{"formula": "ruthenium monoaluminide", "sg": "Pm-3m", "case": "Y substitutional on Al (Y_Al)", "xc": "r²SCAN", "q_Bader(Y) [e]": 1.44, "magnetic moment on the Y atom [μ_B]": 0, "Ω_rel [Å3]": 12.5, "closest Y-Ru contact [Å]": 2.70, "closest Y-Al contact [Å]": 3.01}
{"formula": "Y atom occupying an Nb site in amorphous NbN", "case": "mean over sites", "xc": "r²SCAN", "remark": "a learned potential made the glass", "net atomic charge of Y from Bader analysis [e]": 1.75, "VB(Y) [Å3]": 12.4, "local magnetic moment of Y [μ_B]": 0, "nearest-neighbor distance of Y [Å]": 2.27}
{"formula": "Y on Ti's site in amorphous Ti38B25N37", "case": "mean over sites", "xc": "r²SCAN", "remark": "a learned potential made the glass", "net atomic charge of Y from Bader analysis [e]": 1.78, "VB(Y) [Å3]": 12.8, "local magnetic moment of Y [μ_B]": 0, "nearest-neighbor distance of Y [Å]": 2.20}
{"formula": "cubic yttrium sesquioxide", "sg": "Ia-3", "case": "vacancy–Al complex (V_O–Al_Y), charge -2, on the Y site with 6 O at 2.25 to 2.33 Å", "xc": "r²SCAN", "remark": "the vacancy's electrons may be shared out unevenly", "q_Bader(Y) averaged over 2 atoms 4.1 Å from the defect center [e]": 2.20, "Bader partial charge q on one oxygen atom lying 4.7 Å from the defect center [e]": -1.48, "Bader partial charge q on one yttrium atom lying 5.0 Å from the defect center [e]": 2.19, "Bader partial charge q on one oxygen atom lying 5.7 Å from the defect center [e]": -1.46}
{"formula": "Y atom dissolved interstitially in amorphous Pd80Si20", "case": "relaxed from the largest voids, mean over sites", "xc": "r²SCAN", "remark": "a learned potential made the glass", "atoms-in-molecules (AIM) charge on Y in its relaxed site [e]": 1.77, "Bader volume of Y at its equilibrium site [Å3]": 13.6, "magnetic moment of Y at rest [μ_B]": 0, "shortest interatomic distance from Y after relaxation [Å]": 2.73}
{"formula": "α-quartz GeO2", "sg": "P3121", "case": "Y on Ge's site next to interstitial H, charge 0, atom: Y with 4 O at 2.07 to 2.30 Å, part of the defect", "xc": "r²SCAN", "Y Bader charge q (ground state) [e]": 2.25}
{"formula": "HfB2", "sg": "P6/mmm", "case": "Y on Hf's site", "xc": "r²SCAN", "q_Bader(Y) [e]": 1.53, "magnetic moment on the Y atom [μ_B]": 0, "Ω_rel [Å3]": 5.5, "closest Y-B contact [Å]": 2.55, "closest Y-Hf contact [Å]": 3.14}
{"formula": "monoclinic hafnium(IV) oxide", "sg": "P2_1/c", "case": "Y–Si complex (Y_Hf–Si_Hf), charge -1, atom: Y with 7 O at 2.13 to 2.38 Å, part of the defect", "xc": "r²SCAN", "Y Bader charge q (ground state) [e]": 2.24}
{"formula": "H-free amorphous silicon oxycarbide (9% C) with one extra Y atom", "case": "charge +3, mean over cells' lowest sites", "xc": "r²SCAN", "remark": "the glass is a bond-switching model", "net atomic charge of Y from Bader analysis [e]": 2.35, "total magnetisation [μ_B]": 0.0}
{"formula": "Y atom dissolved interstitially in amorphous W36Si14N50", "case": "relaxed from the largest voids, mean over sites", "xc": "r²SCAN", "remark": "a learned potential made the glass", "atoms-in-molecules (AIM) charge on Y in its relaxed site [e]": 2.03, "Bader volume of Y at its equilibrium site [Å3]": 13.3, "magnetic moment of Y at rest [μ_B]": 0, "shortest interatomic distance from Y after relaxation [Å]": 2.24}
{"formula": "TaSi2", "sg": "P6222", "case": "Y on Si's site", "xc": "r²SCAN", "q_Bader(Y) [e]": 1.32, "magnetic moment on the Y atom [μ_B]": 0, "Ω_rel [Å3]": 16.9, "closest Y-Si contact [Å]": 2.72, "closest Y-Ta contact [Å]": 2.79}